Simulation summary

HSE06 on r2SCAN geometries predicts that an In atom (neighbours O at 2.08, 2.15, 2.17, 2.17 and 2.25 Å; nearest metal Zn at 3.04 Å; 5.01 Å from the defect) at an O vacancy (charge +1; the missing O was bonded to 1 In and 2 Zn; nearest metals In at 2.0 Å, Zn at 2.5 Å, Zn at 2.9 Å, Zn at 2.9 Å and Zn at 3.0 Å) in amorphous oxide with a metal composition of In:Ga:Zn = 1:3:6 (remark: a learned potential made the glass; it may ionize in a larger cell; this form is never the stable one in HSE06) has a N_s↑ − N_s↓ in the atom's PAW sphere of 0.009 electrons, a p contribution to the atom's net spin in its projector augmented-wave (PAW) sphere of 0.006 electrons and a d spin density integrated over the atom's PAW sphere of 0.002 electrons.
r2SCAN predicts that an O atom (neighbours Zn at 1.90 Å (which has 3 O), Zn at 2.03 Å (4 O), In at 2.15 Å (3 O), Zn at 2.19 Å (5 O); 2.53 Å from the defect) at an O vacancy (charge +1; the missing O was bonded to 1 In and 3 Zn; nearest metals In at 1.6 Å, Zn at 1.9 Å, Zn at 2.3 Å, Zn at 2.4 Å and Ga at 3.6 Å) in a-InGaZnO4 (cooling rate 270 K/ps) (remark: a learned potential made the glass; this form is never the stable one in HSE06) has a N_s↑ − N_s↓ in the atom's PAW sphere of 0.005 electrons and a p contribution to the atom's net spin in its projector augmented-wave (PAW) sphere of 0.081 electrons.
r2SCAN gives an In atom (neighbours O at 2.06, 2.08, 2.17, 2.19 and 2.24 Å; nearest metal In at 3.09 Å; 2.48 Å from the defect) at interstitial H (charge 0; as H on metal; nearest metals In at 2.0 Å, In at 2.2 Å, Ga at 2.3 Å, In at 2.5 Å and In at 3.3 Å) in amorphous oxide with a metal composition of In:Ga:Zn = 4:2:3 (remark: a learned potential made the glass; this form is never the stable one in HSE06) a N_s↑ − N_s↓ in the atom's PAW sphere of -0.002 electrons, a p contribution to the atom's net spin in its projector augmented-wave (PAW) sphere of -0.003 electrons and a d spin density integrated over the atom's PAW sphere of 0.000 electrons.
LAK on r2SCAN geometries gives a Ga atom (neighbours O at 1.84, 1.86 and 1.89 Å; nearest metal Ga at 2.96 Å; 1.66 Å from the defect) with the most spin in its sphere at an O vacancy (charge +1; the missing O was bonded to 3 Ga; nearest metals Ga at 1.7 Å, Ga at 1.9 Å, Ga at 2.1 Å, Ga at 2.8 Å and Zn at 3.1 Å) in amorphous Ga-Zn oxide (Ga:Zn = 5:1) (remark: a learned potential made the glass; this form is never the stable one in HSE06) a N_s↑ − N_s↓ in the atom's PAW sphere of 0.096 electrons, a p contribution to the atom's net spin in its projector augmented-wave (PAW) sphere of 0.100 electrons and a d spin density integrated over the atom's PAW sphere of 0.010 electrons.
LAK on r2SCAN geometries gives an In atom (neighbours O at 2.10, 2.11, 2.12, 2.20, 2.30 and 2.39 Å; nearest metal In at 3.15 Å; 5.21 Å from the defect) at an O vacancy (charge +1; the missing O was bonded to 3 In; nearest metals In at 1.7 Å, In at 2.1 Å, In at 2.7 Å, In at 3.0 Å and In at 3.5 Å) in amorphous oxide with a metal composition of In:Ga:Zn = 10:1:1 (remark: a learned potential made the glass; the structure isn't a minimum in HSE06; this form is never the stable one in HSE06) a N_s↑ − N_s↓ in the atom's PAW sphere of 0.002 electrons, a p contribution to the atom's net spin in its projector augmented-wave (PAW) sphere of 0.002 electrons and a d spin density integrated over the atom's PAW sphere of 0.001 electrons.
LAK on r2SCAN geometries predicts that a Zn atom (neighbours O at 1.92, 1.99, 2.02 and 2.19 Å; nearest metal Zn at 2.88 Å; 1.98 Å from the defect) at an O vacancy (charge +1; the missing O was bonded to 2 In and 2 Zn; nearest metals Zn at 1.9 Å, Zn at 2.0 Å, In at 2.4 Å, In at 2.5 Å and Ga at 3.3 Å) in amorphous oxide with a metal composition of In:Ga:Zn = 2:1:1 (remark: a learned potential made the glass; it may ionize in a larger cell; this form is never the stable one in HSE06) has a N_s↑ − N_s↓ in the atom's PAW sphere of 0.014 electrons, a p contribution to the atom's net spin in its projector augmented-wave (PAW) sphere of 0.011 electrons and a d spin density integrated over the atom's PAW sphere of 0.007 electrons.
LAK on r2SCAN geometries predicts that an In atom (neighbours O at 2.01, 2.11, 2.22, 2.34 and 2.37 Å; nearest metal Ga at 2.94 Å; 2.32 Å from the defect) at an O vacancy (charge +1; the missing O was bonded to 3 In and 1 Ga; nearest metals Ga at 1.9 Å, In at 2.3 Å, In at 2.6 Å, In at 2.6 Å and Ga at 3.2 Å) in amorphous In-Ga-Zn oxide (In:Ga:Zn = 1:4:1) (remark: a learned potential made the glass; this form is never the stable one in HSE06) has a N_s↑ − N_s↓ in the atom's PAW sphere of 0.022 electrons, a p contribution to the atom's net spin in its projector augmented-wave (PAW) sphere of 0.012 electrons and a d spin density integrated over the atom's PAW sphere of 0.005 electrons.
r2SCAN predicts that an O atom (neighbours Ga at 1.83 Å (which has 4 O), Ga at 1.87 Å (4 O), Ga at 1.90 Å (4 O); 2.7 Å from the defect) at interstitial H (charge 0; as a hydroxyl; nearest metals Ga at 2.1 Å, Ga at 2.5 Å, Ga at 2.6 Å, Ga at 3.0 Å and Ga at 3.0 Å) in amorphous Ga2O3 (remark: a learned potential made the glass; it may ionize in a larger cell; this form is never the stable one in HSE06) has a N_s↑ − N_s↓ in the atom's PAW sphere of 0.011 electrons and a p contribution to the atom's net spin in its projector augmented-wave (PAW) sphere of 0.045 electrons.
HSE06 on r2SCAN geometries predicts that an In atom (neighbours O at 2.06, 2.10, 2.12, 2.27 and 2.42 Å; nearest metal In at 3.24 Å; 2.0 Å from the defect) at an O vacancy (charge +1; the missing O was bonded to 3 In; nearest metals In at 1.9 Å, In at 2.0 Å, In at 2.1 Å, In at 3.5 Å and In at 3.8 Å) in amorphous In-Zn oxide (In:Zn = 5:1) (remark: a learned potential made the glass; it may ionize in a larger cell; this form is never the stable one in HSE06) has a N_s↑ − N_s↓ in the atom's PAW sphere of 0.037 electrons, a p contribution to the atom's net spin in its projector augmented-wave (PAW) sphere of 0.024 electrons and a d spin density integrated over the atom's PAW sphere of 0.009 electrons.
LAK on r2SCAN geometries predicts that an O atom (neighbours Ga at 1.84 Å (which has 3 O), In at 2.12 Å (4 O), In at 2.24 Å (6 O); 3.06 Å from the defect) at an O vacancy (charge +1; the missing O was bonded to 2 In, 1 Ga and 1 Zn; nearest metals Ga at 1.8 Å, Zn at 1.9 Å, In at 2.7 Å, In at 2.8 Å and Zn at 3.3 Å) in amorphous In-Ga-Zn oxide (In:Ga:Zn = 2:1:2) (remark: a learned potential made the glass; this form is never the stable one in HSE06) has a N_s↑ − N_s↓ in the atom's PAW sphere of 0.005 electrons and a p contribution to the atom's net spin in its projector augmented-wave (PAW) sphere of 0.057 electrons.
LAK on r2SCAN geometries predicts that an In atom (neighbours O at 2.03, 2.10, 2.13, 2.23 and 2.31 Å; nearest metal Ga at 2.86 Å; 4.9 Å from the defect) at an O vacancy holding one H (charge 0; as H on metal; the missing O was bonded to 1 In and 2 Ga; nearest metals Ga at 1.9 Å, In at 2.1 Å, Ga at 2.6 Å, Zn at 2.7 Å and In at 3.3 Å) in amorphous oxide with a metal composition of In:Ga:Zn = 1:2:1 (remark: a learned potential made the glass; this form is never the stable one in HSE06) has a N_s↑ − N_s↓ in the atom's PAW sphere of 0.002 electrons, a p contribution to the atom's net spin in its projector augmented-wave (PAW) sphere of 0.003 electrons and a d spin density integrated over the atom's PAW sphere of 0.001 electrons.
HSE06 on r2SCAN geometries gives a Zn atom (neighbours O at 1.90, 1.96, 1.98 and 2.05 Å; nearest metal Zn at 2.84 Å; 4.66 Å from the defect) at interstitial H (charge 0; as H on metal; nearest metals Zn at 1.6 Å, In at 2.2 Å, Ga at 2.5 Å, Ga at 3.1 Å and Ga at 3.2 Å) in amorphous oxide with a metal composition of In:Ga:Zn = 1:3:2 (remark: a learned potential made the glass; the structure isn't a minimum in HSE06; this form is never the stable one in HSE06) a N_s↑ − N_s↓ in the atom's PAW sphere of -0.004 electrons, a p contribution to the atom's net spin in its projector augmented-wave (PAW) sphere of -0.003 electrons and a d spin density integrated over the atom's PAW sphere of 0.021 electrons.
HSE06 on r2SCAN geometries gives a Zn atom (neighbours O at 1.94, 1.94, 2.02 and 2.13 Å; H at 1.73 Å; nearest metal Zn at 2.66 Å; 1.73 Å from the defect) at interstitial H (charge 0; as H on metal; nearest metals Zn at 1.7 Å, In at 2.7 Å, In at 2.7 Å, In at 2.8 Å and In at 3.0 Å) in amorphous oxide with a metal composition of In:Ga:Zn = 4:1:1 (remark: a learned potential made the glass; this form is never the stable one in HSE06) a N_s↑ − N_s↓ in the atom's PAW sphere of -0.017 electrons, a p contribution to the atom's net spin in its projector augmented-wave (PAW) sphere of 0.002 electrons and a d spin density integrated over the atom's PAW sphere of 0.067 electrons.
LAK on r2SCAN geometries gives an In atom (neighbours O at 2.09, 2.11, 2.12, 2.13 and 2.32 Å; nearest metal Zn at 2.97 Å; 2.2 Å from the defect) at an O vacancy (charge +1; the missing O was bonded to 2 In, 1 Ga and 1 Zn; nearest metals Ga at 2.1 Å, In at 2.2 Å, In at 2.5 Å, Zn at 2.5 Å and In at 3.5 Å) in amorphous oxide with a metal composition of In:Ga:Zn = 5:1:3 (remark: a learned potential made the glass; the structure isn't a minimum in HSE06; it may ionize in a larger cell; this form is never the stable one in HSE06) a N_s↑ − N_s↓ in the atom's PAW sphere of 0.011 electrons, a p contribution to the atom's net spin in its projector augmented-wave (PAW) sphere of 0.013 electrons and a d spin density integrated over the atom's PAW sphere of 0.008 electrons.
r2SCAN predicts that an In atom (neighbours O at 2.14, 2.17, 2.17, 2.21 and 2.26 Å; nearest metal Zn at 3.14 Å; 2.0 Å from the defect) with the most spin in its sphere at an O vacancy (charge +1; the missing O was bonded to 2 In and 2 Zn; nearest metals In at 2.0 Å, Zn at 2.4 Å, In at 2.5 Å, Zn at 2.7 Å and Zn at 2.8 Å) in amorphous In-Zn-O with In:Zn = 1:3 (remark: a learned potential made the glass; it may ionize in a larger cell; this form is never the stable one in HSE06) has a N_s↑ − N_s↓ in the atom's PAW sphere of 0.064 electrons, a p contribution to the atom's net spin in its projector augmented-wave (PAW) sphere of 0.047 electrons and a d spin density integrated over the atom's PAW sphere of 0.009 electrons.
r2SCAN gives an O atom (neighbours Ga at 1.86 Å (which has 4 O), Ga at 1.91 Å (5 O), In at 2.32 Å (6 O); 2.77 Å from the defect) at an O vacancy (charge +1; the missing O was bonded to 2 In and 2 Ga; nearest metals Ga at 1.8 Å, Ga at 1.9 Å, In at 2.6 Å, In at 2.9 Å and Ga at 3.4 Å) in amorphous In-Ga oxide (In:Ga = 2:1) (remark: a learned potential made the glass; this form is never the stable one in HSE06) a N_s↑ − N_s↓ in the atom's PAW sphere of 0.003 electrons and a p contribution to the atom's net spin in its projector augmented-wave (PAW) sphere of 0.051 electrons.
LAK on r2SCAN geometries gives an O atom (neighbours Ga at 1.90 Å (which has 3 O), Ga at 1.96 Å (5 O), In at 2.13 Å (5 O); 2.66 Å from the defect) at an O vacancy holding two H (charge +1; as H2; the missing O was bonded to 1 In, 2 Ga and 1 Zn; nearest metals Ga at 2.1 Å, Ga at 2.3 Å, In at 2.4 Å, Zn at 2.8 Å and Ga at 3.4 Å) in amorphous oxide with a metal composition of In:Ga:Zn = 2:3:1 (remark: a learned potential made the glass; this form is never the stable one in HSE06) a N_s↑ − N_s↓ in the atom's PAW sphere of 0.006 electrons and a p contribution to the atom's net spin in its projector augmented-wave (PAW) sphere of 0.052 electrons.
r2SCAN gives an O atom (neighbours In at 2.08 Å (which has 4 O), In at 2.16 Å (4 O), In at 2.31 Å (7 O), In at 2.34 Å (5 O); 2.4 Å from the defect) at an O vacancy (charge +1; the missing O was bonded to 3 In; nearest metals In at 2.0 Å, In at 2.1 Å, In at 2.5 Å, In at 3.4 Å and In at 3.7 Å) in amorphous In2O3 (remark: a learned potential made the glass; this form is never the stable one in HSE06) a N_s↑ − N_s↓ in the atom's PAW sphere of 0.005 electrons and a p contribution to the atom's net spin in its projector augmented-wave (PAW) sphere of 0.060 electrons.
LAK on r2SCAN geometries predicts that a Ga atom (neighbours O at 1.83, 1.84, 1.86 and 1.88 Å; nearest metal Zn at 3.03 Å; 4.47 Å from the defect) at an O vacancy (charge +1; the missing O was bonded to 2 Ga and 1 Zn; nearest metals Ga at 1.6 Å, Zn at 2.0 Å, Ga at 2.5 Å, Zn at 2.9 Å and Ga at 3.1 Å) in amorphous Ga-Zn-O with Ga:Zn = 2:1 (remark: a learned potential made the glass; this form is never the stable one in HSE06) has a N_s↑ − N_s↓ in the atom's PAW sphere of 0.004 electrons, a p contribution to the atom's net spin in its projector augmented-wave (PAW) sphere of 0.004 electrons and a d spin density integrated over the atom's PAW sphere of 0.001 electrons.
HSE06 on r2SCAN geometries gives a Ga atom (neighbours O at 1.82, 1.86, 1.92 and 1.93 Å; nearest metal Ga at 2.93 Å; 1.76 Å from the defect) at an O vacancy (charge +1; the missing O was bonded to 3 Ga; nearest metals Ga at 1.8 Å, Ga at 2.0 Å, Ga at 2.5 Å, In at 3.4 Å and Ga at 3.9 Å) in amorphous In-Ga-O with In:Ga = 1:1 (remark: a learned potential made the glass; it may ionize in a larger cell; this form is never the stable one in HSE06) a N_s↑ − N_s↓ in the atom's PAW sphere of 0.005 electrons, a p contribution to the atom's net spin in its projector augmented-wave (PAW) sphere of 0.006 electrons and a d spin density integrated over the atom's PAW sphere of 0.004 electrons.
LAK on r2SCAN geometries predicts that a Ga atom (neighbours O at 1.80, 1.84, 1.87 and 1.87 Å; nearest metal Zn at 2.93 Å; 4.58 Å from the defect) at an O vacancy (charge +1; the missing O was bonded to 2 Ga and 1 Zn; nearest metals Ga at 1.8 Å, Zn at 2.5 Å, Ga at 2.7 Å, Zn at 3.6 Å and Ga at 3.7 Å) in amorphous Ga-Zn oxide (Ga:Zn = 1:1) (remark: a learned potential made the glass; this form is never the stable one in HSE06) has a N_s↑ − N_s↓ in the atom's PAW sphere of 0.003 electrons, a p contribution to the atom's net spin in its projector augmented-wave (PAW) sphere of 0.004 electrons and a d spin density integrated over the atom's PAW sphere of 0.001 electrons.